formula, symmetry, theory, mean distance from Ni to its 7 nearest neighbours [Å]
monoclinic osmium nickel boride (OsNi3B4), "Pm, no. 6", DFT-PBE, 2.203